First-principles data

* substitutional Al at the In site with added H near the interface between amorphous Al2O3 and bixbyite In2O3(001), 6.6 Å inside the bixbyite In2O3 layer, measured from interface 1: TASK (remark: one site in one model; one charge is only metastable; involves a charge at which the stack's own anions bond to each other; its depth differs with its charge; the same calculation in HSE06 missed its lab check) +3/+1 transition level above the VBM of bixbyite In2O3 -0.17 eV